Q: What does RPBE on r2SCAN geometries give for a substitutional Y atom in copper (Cu) in Fm-3m, No. 225 (remark: not checked against measurements)?
A: The heat of solution of Y from bulk yttrium is 0.58 eV.

Q: What does RPBE on r2SCAN geometries give for Co incorporated on the Si sublattice in rhodium silicide (RhSi) in Pnma, No. 62 (remark: not checked against measurements)?
A: The Co impurity formation energy, referenced to bulk Co and bulk Si is 2.79 eV.

Task: estimate the RPBE on r2SCAN geometries result for Sc incorporated on the Ta sublattice in tantalum nitride (TaN) in P-62m, No. 189 (lowest-energy inequivalent site) (remark: not checked against measurements; may not be converged with the cell's size).
Answer: Sc impurity formation energy, referenced to bulk Sc and bulk Ta -1.85 eV

Q: What does optB86b-vdW on r2SCAN geometries give for interstitial Sn in diniobium nitride (Nb2N) in P-31m, No. 162 (remark: not checked against measurements; a lower, disordered structure isn't counted; it pushes an atom of N off its site)?
A: The heat of solution of Sn from bulk tin is 8.25 eV.

Q: What does DFT-r2SCAN give for Na on Ir's site in IrSi in Pnma (remark: not checked against measurements)?
A: The Na impurity formation energy, referenced to bulk Na and bulk Ir is 2.32 eV.

Task: estimate the PBEsol on r2SCAN geometries result for Ir_i in amorphous La2O3 (q = -1, E_F = E_g/2 above the VBM, average of the lowest-energy sites of all cells) (remark: not checked against measurements; a learned potential made the glass; charge or spin leaves the guest in some cells; an electronic state is unsure; the glass settled further in some cells).
Answer: heat of solution relative to bulk Ir 2.78 eV and solution energy referenced to the isolated Ir atom -5.60 eV

Q: What does RPBE on r2SCAN geometries give for an extra P atom in amorphous MoN (relaxed from the largest voids, mean over sites) (remark: not checked against measurements; a learned potential made the glass)?
A: The heat of solution relative to bulk P is 0.52 eV.

Q: What does DD-PBE0 on r2SCAN geometries give for Mo_i in amorphous MgAl2O4 (q = +3, E_F = E_g/2 above the VBM, average of the lowest-energy sites of all cells) (remark: not checked against measurements; a learned potential made the glass)?
A: The solution energy referenced to the isolated Mo atom is -3.78 eV.

Q: What does RPBE on r2SCAN geometries give for interstitial Ta in divanadium nitride (V2N) in P-31m, No. 162 (remark: not checked against measurements; it pushes an atom of V off its site)?
A: The heat of solution of Ta from bulk tantalum is 5.54 eV.

Task: estimate the RPBE on r2SCAN geometries result for Hf_i in amorphous Ni60Nb40 (geometry-optimized from the largest cavities, site average) (remark: not checked against measurements; a learned potential made the glass).
Answer: heat of solution relative to bulk Hf 0.55 eV and solution energy at the easiest hop's saddle against bulk Hf 2.32 eV

Q: What does RPBE on r2SCAN geometries give for Mo on Au's site in Au in Fm-3m (remark: not checked against measurements)?
A: The heat of solution of Mo from bulk molybdenum is 1.40 eV.

Q: What does optB86b-vdW on r2SCAN geometries give for Ga incorporated on the vanadium sublattice in vanadium nitride (VN) in P-6m2, No. 187 (remark: not checked against measurements)?
A: The Ga impurity formation energy, referenced to bulk Ga and bulk V is 4.77 eV.

Q: What does r2SCAN+rVV10 on rescaled r2SCAN geometries give for Br trapped at a vacancy of Al in RhAl in Pm-3m (Br next to 8 Rh and 6 Al, including the vacancy's formation, Br taken from Br2 gas, removed Al referred to the pure element) (remark: not checked against measurements)?
A: The solution energy without ZPE correction is 5.62 eV and the solution energy including r2SCAN zero-point energy is 5.64 eV.

Q: What does rev-vdW-DF2 on r2SCAN+rVV10 geometries give for one He atom in SnO2 in the amorphous state (energetically preferred site in one glass model, centered 2.34 Å from the nearest atom of the unperturbed network, closest approach He–O at 2.39 Å) (remark: not checked against measurements; a learned potential made the glass)?
A: The incorporation energy relative to the isolated gas species (negative if bound) is 0.33 eV.

Task: estimate the PBEsol on rescaled r2SCAN geometries result for iodine trapped by the nickel vacancy in nickel monoaluminide (NiAl) in Pm-3m, No. 221 (8 Al and 6 Ni around the I atom, energy to form the vacancy counted, I2 gas as the I source, removed Ni placed in a pure Ni reservoir) (remark: not checked against measurements).
Answer: solution energy without ZPE correction 5.92 eV and solution energy including r2SCAN zero-point energy 5.94 eV

Q: What does RPBE on r2SCAN geometries give for Li_i in amorphous Ta40W35Si25 (geometry-optimized from the largest cavities, site average) (remark: not checked against measurements; a learned potential made the glass; the glass settled further at some sites)?
A: The heat of solution relative to bulk Li is 0.86 eV.